DFT results

We ran r²SCAN on NbNiSi (Pnma, orthorhombic) and found that its E_form is -0.8 eV atom⁻¹.

We ran r²SCAN on Y3Sc3IrTe2 (P-62m) and found that its E_form is -1.0 eV atom⁻¹.

When double perovskite NaSm2IrO6 is calculated with r²SCAN, the E_form is -2.5 eV atom⁻¹.

We ran r²SCAN on Mg4PdGa3 (P4/mmm, tetragonal) and found that its E_form is -0.3 eV atom⁻¹.

When In2O3 (R3m) is calculated with r²SCAN, the E_form is -1.7 eV atom⁻¹. When In2O3 (Ia-3) is measured, the formation enthalpy is -222.47 kcal/mol (298 K).

We ran r²SCAN on Ba5In2Bi (I4/mcm, tetragonal) and found that its E_form is -0.7 eV atom⁻¹.

We ran r²SCAN on Al5Si (Cmmm, orthorhombic) and found that its E_form is 0.1 eV atom⁻¹.

When CuAm3GeS7 (P63, hexagonal) is calculated with r²SCAN, the E_form is -1.4 eV atom⁻¹.

We ran r²SCAN on MgTi2S4 (C2/m, monoclinic) and found that its E_form is -1.6 eV atom⁻¹.

When C13H16AgBrN2 (P-1, triclinic) is calculated with r²SCAN+rVV10, the E_form is -0.1 eV atom⁻¹.

We ran r²SCAN on Ba17Sr12 (R3m, rhombohedral) and found that its E_form is 0.0 eV atom⁻¹.

We ran r²SCAN+rVV10 on C13H20N2O (prilocaine) (P-1, triclinic) and found that its E_form is -0.2 eV atom⁻¹.